{"formula": "LiLaAlGe2", "sg": "P3m1", "xc": "DFT (r2SCAN)", "magnetization M [Bohr magnetons per atom]": 0.00}
{"formula": "POBr2F (phosphoryl dibromide fluoride)", "sg": "P21/c, No. 14", "xc": "HSE06+D3", "magnetization M [Bohr magnetons per atom]": 0.00}
{"formula": "ThCr2Si2-type LaCo2Si2", "sg": "I4/mmm", "xc": "DFT (r2SCAN)", "magnetization M [Bohr magnetons per atom]": 0.00}
{"formula": "Na5GaF8", "sg": "Cmmm, No. 65", "xc": "DFT (r2SCAN)", "magnetization M [Bohr magnetons per atom]": 0.00}
{"formula": "LaFeC2", "sg": "Amm2, No. 38", "xc": "DFT (r2SCAN)", "magnetization M [Bohr magnetons per atom]": 0.00}
{"formula": "Ca3AsCl3", "sg": "Pm-3m, No. 221", "xc": "DFT (r2SCAN)", "magnetization M [Bohr magnetons per atom]": 0.00}
{"formula": "Fe6GaSi", "sg": "P4/mmm, No. 123", "xc": "DFT (r2SCAN)", "magnetization M [Bohr magnetons per atom]": 1.82}
{"formula": "Hg4TeS3", "sg": "Pmn21", "xc": "r2SCAN+rVV10", "magnetization M [Bohr magnetons per atom]": 0.00}
{"formula": "garnet-type Co3Al2Si3O12", "xc": "r2SCAN+U+rVV10", "magnetization M [Bohr magnetons per atom]": 0.00}
{"formula": "Ti2VO6", "sg": "P42/mnm, No. 136", "xc": "r2SCAN+U", "magnetization M [Bohr magnetons per atom]": 0.00}
{"formula": "Al7BN8", "sg": "Cm, No. 8", "xc": "DFT (r2SCAN)", "magnetization M [Bohr magnetons per atom]": 0.00}
{"formula": "Th3P4-type zirconium(IV) nitride", "xc": "DFT (r2SCAN)", "magnetization M [Bohr magnetons per atom]": 0.00}
{"formula": "CaLaCrVO6", "sg": "Pc, No. 7", "xc": "r2SCAN+U", "magnetization M [Bohr magnetons per atom]": 0.00}
{"formula": "VFeP", "sg": "Pnma, No. 62", "xc": "DFT (r2SCAN)", "magnetization M [Bohr magnetons per atom]": 0.00}
{"formula": "Mn6Si2B", "sg": "P-62m, No. 189", "xc": "DFT (r2SCAN)", "magnetization M [Bohr magnetons per atom]": 1.96}
{"formula": "WO(PO4)", "sg": "P21, No. 4", "xc": "r2SCAN+U+rVV10", "magnetization M [Bohr magnetons per atom]": 0.14}
{"formula": "NbRuSi", "sg": "Ima2, No. 46", "xc": "DFT (r2SCAN)", "magnetization M [Bohr magnetons per atom]": 0.00}
{"formula": "ZrTi2N", "sg": "C2/m, No. 12", "xc": "DFT (r2SCAN)", "magnetization M [Bohr magnetons per atom]": 0.00}
{"formula": "Cu2GaAlTe4", "sg": "I-4", "xc": "DFT (r2SCAN)", "magnetization M [Bohr magnetons per atom]": 0.00}
{"formula": "Sn5S6", "sg": "C2/m", "xc": "r2SCAN+rVV10", "magnetization M [Bohr magnetons per atom]": 0.00}
{"formula": "V3GaC2", "sg": "P63/mmc", "xc": "DFT (PBEsol)", "magnetization M [Bohr magnetons per atom]": 0.00}
{"formula": "BaMnF6", "sg": "R-3m, No. 166", "xc": "r2SCAN+U", "remark": "the magnetic order is undecided", "magnetization M [Bohr magnetons per atom]": 0.38}
{"formula": "tetragonal LaVO4", "sg": "I41/amd", "xc": "DFT (r2SCAN)", "magnetization M [Bohr magnetons per atom]": 0.00}
{"formula": "CaVSiO5", "sg": "P21/c, No. 14", "xc": "r2SCAN+U", "magnetization M [Bohr magnetons per atom]": 0.00}
{"formula": "PbPdO2", "sg": "Imma", "xc": "r2SCAN+rVV10", "magnetization M [Bohr magnetons per atom]": 0.00}
{"formula": "MgHgF4", "sg": "C2/c", "xc": "r2SCAN+rVV10", "magnetization M [Bohr magnetons per atom]": 0.00}
{"formula": "NaLiFe2Si4O12", "sg": "C2, No. 5", "xc": "r2SCAN+U", "magnetization M [Bohr magnetons per atom]": 0.00}
{"formula": "Nb2MoO6", "sg": "P2/c, No. 13", "xc": "r2SCAN+U", "remark": "the magnetic order is undecided", "magnetization M [Bohr magnetons per atom]": 0.00}
{"formula": "Mn4C", "sg": "Pm-3m, No. 221", "xc": "DFT (r2SCAN)", "magnetization M [Bohr magnetons per atom]": 1.10}
{"formula": "brownmillerite-type Sr2In2O5", "xc": "DFT (r2SCAN)", "magnetization M [Bohr magnetons per atom]": 0.00}
{"formula": "Mn2Ti3O8", "sg": "Pmna", "xc": "hybrid DFT (HSE06)", "magnetization M [Bohr magnetons per atom]": 0.00}
{"formula": "ordered BeTe0.75Se0.25", "sg": "I-42m, No. 121", "xc": "r2SCAN+rVV10", "magnetization M [Bohr magnetons per atom]": 0.00}